Computed values

Within hybrid DFT (HSE06), a Ga-site vacancy close to the interface of SiO$_{2}$ on the polar Al$_{0.25}$Ga$_{0.75}$N faces (3.2 Å deep in Al$_{0.25}$Ga$_{0.75}$N, measured from interface 1 (metal-polar (0001) face of Al$_{0.25}$Ga$_{0.75}$N against SiO$_{2}$), 4 N neighbours) (remark: one site in one model; not converged with the cell's size; this method missed its lab check) is found to have an energy of the -2/-3 transition level relative to the valence-band edge of Al$_{0.25}$Ga$_{0.75}$N of 2.86 eV, a (-2/-3) charge transition level below the CBM of Al$_{0.25}$Ga$_{0.75}$N of 0.86 eV, a -2/-3 trap level above the valence band edge of amorphous SiO$_{2}$ of 3.80 eV and a trap depth below the conduction band of amorphous SiO$_{2}$, -2/-3 transition of 3.67 eV. an N vacancy near the interface of Si$_{3}$N$_{4}$ on the polar faces of Al$_{0.25}$Ga$_{0.75}$N (within Al$_{0.25}$Ga$_{0.75}$N at 1.4 Å from interface 1, formed by Si$_{3}$N$_{4}$ and the metal-polar (0001) surface of Al$_{0.25}$Ga$_{0.75}$N) was studied in TASK (remark: one site in one model; one charge is only metastable; the same calculation in HSE06 missed its lab check), where its energy of the +2/+1 transition level relative to the valence-band edge of Al$_{0.25}$Ga$_{0.75}$N equals -0.02 eV. Within DFT (r2SCAN), N-vacancy defect near the interface between Al$_{2}$O$_{3}$ and Al$_{0.25}$Ga$_{0.75}$N(0001) (3.5 Å into Al$_{0.25}$Ga$_{0.75}$N from interface 2, N-face Al$_{0.25}$Ga$_{0.75}$N (000$\bar{1}$) / Al$_{2}$O$_{3}$, 4-fold Ga coordination) (remark: one site in one model; not converged with the cell's size; the same calculation in HSE06 missed its lab check) is found to have an energy of the +3/+1 transition level relative to the valence-band edge of Al$_{0.25}$Ga$_{0.75}$N of 0.46 eV.